Within PET-MAD-S 1.6 (machine-learned potential), a rhenium atom occupying a tungsten lattice site (6-fold site) in W5Si3 (pentatungsten trisilicide) (space group C2/c, No. 15) (1 in 20) is found to have a substitutional energy of 0.0 eV.
Within rev-vdW-DF2, a gallium atom occupying an indium lattice site (next to 1 In and 3 Te) in In2TeSe (space group P-6m2, No. 187) (1 in 16) is found to have a substitutional energy of -0.1 eV.
Within r2SCAN+SOC, Ti substituting for Sc (next to 10 Cu and 8 Ni) in Sc2Ni5Cu5 (space group Pmmm) (1 in 4) is found to have a substitutional energy of 1.5 eV.
Co substituting for Hf (4-fold site) in Hf3Ge2 (space group P4/mbm) (1 in 18) was studied in HSE06 hybrid DFT, where its substitutional energy equals 1.0 eV.
P substituting for Se (site 4 of 4) in Pb5Sn2Se7 (space group C2/m) (1 in 14) was studied in r2SCAN+rVV10+SOC (remark: doubtful: it includes the strain energy of another functional's geometry), where its substitutional energy equals 1.6 eV.
A gold atom occupying a cobalt lattice site in Fe4CoAl5 (space group P4/mmm, No. 123) (1 in 4) was studied in BEEF-vdW (remark: doubtful: it includes the strain energy of another functional's geometry), where its substitutional energy equals 0.9 eV.
A mercury atom occupying an indium lattice site (2-fold site) in IrIn3 (space group P4_2/mnm, No. 136) (1 in 24) was studied in r2SCAN+SOC (remark: doubtful: it includes the strain energy of another functional's geometry), where its substitutional energy equals -0.1 eV.
Within GGA-PBEsol, a gallium atom occupying a boron lattice site in InAl2BP4 (space group C2, No. 5) (1 in 6) is found to have a substitutional energy of -2.0 eV.
Within r2SCAN meta-GGA, a niobium atom occupying a tantalum lattice site in Ta6GaSb (space group Pm-3, No. 200) (1 in 24) is found to have a substitutional energy of -0.2 eV.
A titanium atom occupying a scandium lattice site in Y4ScAs5 (space group I4/m, No. 87) (1 in 4) was studied in r2SCAN+SOC (remark: doubtful: it includes the strain energy of another functional's geometry), where its substitutional energy equals 1.7 eV.
Within HSE06 hybrid DFT, Ba substituting for K in β-KP2SbSe6 (space group P21) (1 in 4) (remark: doubtful: it includes the strain energy of another functional's geometry) is found to have a substitutional energy of -1.4 eV.
Ge substituting for Al in Li5AlS4 (space group P21/m) (1 in 4) was studied in PET-OMat-S+D3(BJ) (machine-learned potential), where its substitutional energy equals 2.9 eV.